Simulation summary

## SiH2Cl2 adsorbed on Si-terminated CoSi2(111)
optB88-vdW//rev-vdW-DF2 results
remark: the same calculation in rev-vdW-DF2 missed its lab check
adsorption energy (negative if bound): -0.44 eV
formation energy (against HCl(g), SiH4(g) and H2(g)): -2.09 eV

## near-interface V_O, a-Al$_{2}$O$_{3}$ on bixbyite In$_{2}$O$_{3}$(001), 2.4 Å into the bixbyite In2O3 from interface 1, total charge 0, reaction: the O vacancy + H2 → 2 H on its cations
DFT (r2SCAN) results
remark: one path at one site in one model; the products have a lower arrangement; not checked against measurements
reverse barrier: 1.31 eV
reaction energy (final less initial state): -0.91 eV

## the reaction AlH(N(CH3)3)* → AlH* + N(CH3)3* on W(110)
harmonic transition-state theory on RPBE//rev-vdW-DF2 results
log10 of the forward rate constant in s⁻¹ (200 °C): 0.2
log10 of the forward rate constant in s⁻¹ (300 °C): 2.5
log10 of the forward rate constant in s⁻¹ (400 °C): 4.1
log10 of the backward rate constant in s⁻¹ (300 °C, per site at unit coverages): 10.4

## reaction C$_{3}$F$_{3}$⁺(g) → CF$_{2}$C⁺(g) + CF(g), parent molecule: trifluoropropargyl radical
ωB97M-V//ωB97X-D3(BJ) results
remark: not checked against measurements
dissociation energy at 0 K: 7.88 eV

## gas-phase insertion pathway from SiH$_{4}$ + GeH$_{2}$ to GeH$_{3}$SiH$_{3}$
ωB97M-V//ωB97X-D3(BJ) results
remark: this method missed its lab check on activation energies
activation enthalpy at 298 K (from separated reactants, singlet path): -10.6 kJ/mol

## CH$_{3}$C(C)CCH$_{2}$ adsorption on Ru/Si-terminated CsCl-type RuSi(110)
rev-vdW-DF2 results
shortest bond from adsorbate C to surface Si: 1.84 Å
shortest bond from adsorbate C to surface Ru: 2.11 Å
longest C-C bond length within the adsorbate: 1.51 Å

## β-Si$_{3}$N$_{4}$(0001) with 6.0 OH/nm² and 6.0 NH/nm², reaction O-H* + Hf(MeCp)2Me2 → O-Hf(MeCp)2Me* + CH4 (Hf(MeCp)2Me2 = dimethylbis(methylcyclopentadienyl)hafnium), 1.50 nm² supercell
HSE06-D3(BJ)//r2SCAN+rVV10 results
remark: not checked against measurements; the slab has a lower form
reaction energy (from the separated reactants to the adsorbed products): -2.65 eV
reaction energy (from the separated reactants to the separated products): -2.48 eV
reaction energy (from the separated reactants to the separated products, with the surface annealed): -2.58 eV
desorption energy of the gaseous product: 0.17 eV

## gaseous In(CF3)2, name: bis(trifluoromethyl)indium
ωB97M-V without VV10//ωB97X-D3(BJ) results
dipole moment: 2.96 D

## the reaction CH2CHCHCH2O* → CH2CHCHCH2* + O* on Ru(0001)
harmonic transition-state theory on rev-vdW-DF2 results
remark: this method missed its lab check on barriers
log10 of the forward rate constant in s⁻¹ (200 °C): 6.9
log10 of the forward rate constant in s⁻¹ (300 °C): 8.1
log10 of the forward rate constant in s⁻¹ (400 °C): 8.9
log10 of the backward rate constant in s⁻¹ (300 °C, per site at unit coverages): -1.8

## clean Al(111) slab, etch step HCl(g) → Cl (on 1 Al) + H (on 3 Al) (HCl breaking its H-Cl bond), 1.10 nm² surface cell
r2SCAN+rVV10 results
Cl-H distance at the transition state (a bond that the reaction breaks): 1.51 Å
lower bound on the transition state's imaginary frequency: 667 cm-1

## amorphous phase of In-Ga-Zn-O with 3:1:2 cation stoichiometry, O atom (bonded to 2 In, 1 Ga and 1 Zn; 3.76 Å from the defect) at an O vacancy holding one H (charge +1; as H on metal; the missing O was bonded to 3 In and 1 Ga; nearest metals In at 2.0 Å, In at 2.2 Å, In at 2.3 Å, Ga at 2.8 Å and Zn at 3.2 Å)
LAK on r2SCAN geometries results
remark: such values missed their lab check; a learned potential made the glass
quadrupole coupling C_Q of ¹⁷O: -0.95 MHz

## amorphous Si$_{46}$N$_{32}$C$_{26}$H$_{28}$ (SiCN:H, [H] = 21 at.%), one Ne atom, at the bottleneck of one simulation cell, in a ring of 11 Si, 5 C and 6 N atoms, centered 1.83 Å from the nearest atom of the unperturbed glass, shortest contact Ne–H 1.97 Å
rev-vdW-DF2 on r2SCAN+rVV10 geometries results
remark: not checked against measurements; the glass is a bond-switching model
barrier to permeation (highest point of the easiest path through the glass, relative to the free gas): 0.35 eV
barrier to diffusion (highest point of the easiest path through the glass, relative to the lowest site): 0.45 eV

## Si(001)-(2×1):H surface, apart from the reacting sites, reaction Si3H8(g) → Si2H5* + SiH3* (dissociative adsorption; Si2H5 goes to the Ge atom and SiH3 to the Si atom) at the two atoms of one dimer (bare Si and bare Ge), 2.36 nm² surface cell
rev-vdW-DF2//r2SCAN+rVV10 results
remark: not checked against measurements
adsorption energy before reaction (negative if bound): -0.59 eV
reaction energy (from the separated reactants to the product): -2.29 eV

## amorphous InGaZnO$_{4}$, O atom (neighbours Zn at 1.86 Å (which has 4 O), Ga at 2.03 Å (6 O), Zn at 2.11 Å (5 O), In at 2.24 Å (6 O)), pristine structure from quench run 7, 1 eV line broadening, absolute energy scale set by the measured peak of ZnO
LAK with a full core hole on r2SCAN geometries results
remark: such values missed their lab check; a learned potential made the glass
onset of the O K-edge absorption (where the cross-section reaches 0.25 Mb): 532.17 eV
centroid of the O K-edge absorption (over 528 to 548 eV): 538.53 eV
peak energy of the O K-edge absorption (1st of 2 peaks): 534.8 eV
peak energy of the O K-edge absorption (2nd of 2 peaks): 537.4 eV

## amorphous In-Zn mixed oxide with a molar In-to-Zn ratio of 1:2, O atom (neighbours Zn at 1.92 Å (which has 4 O), In at 2.02 Å (4 O), In at 2.05 Å (5 O); 2.64 Å from the defect) at an O vacancy holding one H (charge +1; as H on metal; the missing O was bonded to 3 In and 1 Zn; nearest metals Zn at 2.1 Å, In at 2.1 Å, In at 2.6 Å, In at 3.1 Å and In at 3.2 Å)
HSE06 ΔSCF on r2SCAN geometries results
remark: not checked against measurements; a learned potential made the glass; without the cell's charged background, about 0.2 eV higher per unit of positive charge
core-level O 1s binding-energy shift (relative to its element's mean in the defect-free film): -0.11 eV

## Br-substituted anatase TiO$_{2}$(101), with 1.7 O/nm² of the initially bare surface replaced by 2 Br per O, reaction O(surface) + 2 HBr(g) → 2 Br(surface) + H2O(g), 1.16 nm² surface cell
rev-vdW-DF2//r2SCAN+rVV10 results
remark: not checked against measurements
mean reaction energy (from zero up to this coverage): -0.92 eV
mean reaction energy (from 0.9 per nm² up to this coverage): -0.94 eV

## Br⁻ + Mo channel in DEA to gaseous MoBr
PBE0-D3(BJ)//ωB97X-D3(BJ) results
remark: not checked against measurements
thermochemical threshold energy at 0 K: -0.06 eV

## cubic Co-Al compound CoAl [Pm$\bar{3}$m, cubic], shear displacement by [001] across the (110) plane, in-plane biaxial strain of +2% (positive = tensile)
DFT (r2SCAN) results
slip vector length: 2.880 Å

## the transition state in the aqueous cleavage of the Si-Si bond of Si(OH)3-SiH3 (a cluster model of silicon) by HF, no further explicit waters, etchant at 1 mol/L, direct path with no adduct; at this point: Si-F forms, Si-Si breaks and H transfer
B3LYP-D4/C-PCM results
Si-Si distance (bond to the leaving group): 2.616 Å
magnitude of the imaginary frequency: 1109 cm-1
Si-F distance (forming bond): 2.354 Å
angle between the forming bond and the bond to the leaving group: 75 degrees

## amorphous phase of In-Ga-Zn-O with 5:1:3 cation stoichiometry, Zn atom (bonded to 4 O; 2.47 Å from the defect) at an O vacancy holding two H (charge +2; as one H on metal and a hydroxyl; the missing O was bonded to 3 In and 1 Ga; nearest metals Ga at 1.8 Å, In at 2.3 Å, In at 2.3 Å, In at 2.3 Å and In at 3.5 Å)
DFT (r2SCAN) results
remark: such values missed their lab check; a learned potential made the glass
quadrupole coupling C_Q of ⁶⁷Zn: 16.2 MHz
field-gradient asymmetry η: 0.72

## TS3 for Ga–Sb cleavage by HF in the GaSb cluster model GaCl$_{2}$(H$_{2}$O)-SbH$_{2}$ in aqueous solution, 3 further explicit waters, etchant at 1 mol/L, a path on which the metal first binds the new group; at this point: Ga-Sb breaks
B3LYP-D4/C-PCM results
Ga-Sb distance (bond to the leaving group): 2.972 Å
magnitude of the imaginary frequency: 61 cm-1

## tetragonal titanium trialuminide [I4/mmm, #139], Cl-for-Al substitution, the 2b Al site, D022 structure
r2SCAN + defect scattering theory results
remark: not checked against measurements
residual resistivity in the dilute limit (averaged over directions): 17.5 μΩ cm per at.%
residual resistivity in the dilute limit (along a): 12.7 μΩ cm per at.%
residual resistivity in the dilute limit (along c): 27.1 μΩ cm per at.%

## gas-phase ion-pair formation e⁻ + PtMe → Pt⁻ + CH3⁺ + e⁻
ωB97M-V//ωB97X-D3(BJ) results
remark: not checked against measurements
thermochemical threshold energy at 0 K: 10.94 eV

## Al substituting for Hf paired with an O vacancy at the 180° domain wall on (100) in polar orthorhombic (Pca2₁) Hf$_{0.5}$Zr$_{0.5}$O$_{2}$, tetragonal mode changes sign, polar-layer registry maintained, [001] cation ordering in alternating layers, defect charge +1, coordinates (0, 0, 0) and (-0.25, -0.25, 0.25) referred to the paraelectric parent cell, 3-fold coordinated oxygen position, one complex in 51 Å² of wall
HSE06 on r2SCAN+rVV10 geometries results
remark: not checked against measurements; the wall slides freely from some places; uncorrected for its images' field, which can attract the wall
binding energy to the wall (positive if they attract): 0.689 eV

## gaseous SiOF(OH), name: fluoro(hydroxo)oxosilicon
binary-encounter-Bethe (BEB) theory on Hartree-Fock orbitals with an ωB97M-V threshold results
remark: not checked against measurements
total electron-impact ionization cross section at 100 eV: 6.46 Å²
total electron-impact ionization cross section at 200 eV: 5.63 Å²
total electron-impact ionization cross section at 500 eV: 3.57 Å²
total electron-impact ionization cross section at 1000 eV: 2.23 Å²

## antiparallel bilayer of SnSe2 on GaSe midway between AbbA BaC and AbbA CbA stacking, stacking order: bottom → top, anions: uppercase, in-plane lattices: strained to match
rev-vdW-DF2 results
remark: not checked against measurements
electrostatic potential step (vacuum above minus below): -95.8 mV

## (110) MgO/BeO superlattice in the rock-salt structure, P21 phase, 1/1 stacking of cation planes, no applied stress
r2SCAN+rVV10 results
remark: not checked against measurements; the rock-salt cell is probably only metastable
effective coordination number of Be: 3
largest displacement of Be from its ideal site: 0.78 Å
largest displacement of O from its ideal site: 0.27 Å

## Ag on Hf's site in amorphous Hf41Si11N48, mean over sites
RPBE on r2SCAN geometries results
remark: not checked against measurements; a learned potential made the glass; some hops differ from the host atom's; sites were chosen for an easy hop of the host's atom
binding energy to a neighbouring Hf vacancy (positive if they attract): -0.37 eV

## CO adsorption on clean P6_3mc ZnO(10$\bar{1}$0), adsorbed as the whole molecule, 0.75 per square nanometre
HSE06-D3//r2SCAN+rVV10 results
adsorption energy (negative if bound): -0.55 eV

## reactant complex of the gas-phase reaction WCl5 + cyclo[NHSiH2NHSiH2] → W(cyclo[NSiH2NHSiH2])Cl4 + HCl, doublet; second reactant: a molecular model of a silazane ring of two Si; surface modeled: silicon nitride
ωB97M-V//ωB97X-D3(BJ) results
remark: not checked against measurements; a structure keeps a stray imaginary mode; strong spin-orbit coupling is left out
enthalpy at 298 K relative to the separated reactants: -106.4 kJ/mol

## Pd(acac)2 on the bare copper (111) surface, adsorbed as the whole molecule, 0.67 per square nanometre
rev-vdW-DF2 results
shortest bond from adsorbate Pd to surface Cu: 3.06 Å

## HF/H$_{3}$O⁺ pathway for Si–N cleavage of the SiO_xN_y model cluster Si(OSiH$_{3}$)$_{2}$(NH$_{2}$)-NHSiH$_{3}$ in water, associative alternative to the most favorable pathway found, 1 M etchant as a preformed complex, 3 added explicit waters
LC-ωPBE-D3(BJ)/SMD//B3LYP-D4 results
remark: this method missed its lab check; ωB97M-V's Si-N barriers are far below those from measured etch rates
Gibbs energy barrier at 25 °C (largest rise from the reactants or any minimum reached first): 53.7 kJ/mol